Q: What does r²SCAN+D3(BJ) give for Se substituting for S (site 3 of 7) in Hf2Zr2S7Te [Pm] (1 in 14)?
A: The density of states within about 0.4 eV of the Fermi level is 0.134 states/eV per atom.

Task: estimate the HSE result for CoFe3Ni8 [Fmmm, #69].
Answer: volume 11.2 Å³/atom

Task: estimate the rVV10 result for Hf substituting for Ga in GaS [R-3m] (1 in 14).
Answer: substitution energy 0.38 eV

Q: What does N12 give for a W_In center in hexagonal yttrium indium oxide [P6_3cm, #185] (on 1 of 6 sublattice sites)?
A: The net spin moment of the cell is 0.918 μB and the largest spin moment on one atom is 0.591 μB.

Q: What does GGA-PBEsol give for Rh2P2SeS [P2_1, #4] (remark: doubtful)?
A: The mean electron mass is 1.07 m_e.

Q: What does HSE give for a Fe_Ge center in β-molybdenum digermanide (on 1 of 18 sublattice sites)?
A: The substitution energy is 1.10 eV.

Task: estimate the r²SCAN result for post-perovskite calcium iridate.
Answer: energy of formation -1.90 eV/atom

Q: What does DD-r²SCANH give for a Ga_In center (site 2 of 3) in In3P2As [P-4m2, #115] (on 1 of 24 sublattice sites)?
A: The computed widest gap near the Fermi level is 1.059 eV and the computed gap between filled and empty levels is 1.059 eV.